Computed values

HSE06 run on ReSeTe, neutral tellurium-on-selenium antisite defect (TeSe) (site 2 of 2) in a sheet, 36-site supercell finished: calculated widest gap near the Fermi level = 1.640 eV, calculated gap between filled and empty levels = 1.640 eV